formula & space group & functional & calculated density [g/cm^3] & mean NN distance [Å] & lattice parameter a [Å] & lattice parameter c [Å] & average of the 6 shortest interatomic distances from the N site [Å] \\
\hline
Hf4N2AsS & P-6m2 & r2SCAN & 12.01 & 2.367 & 3.369 & 11.95 & 2.268 \\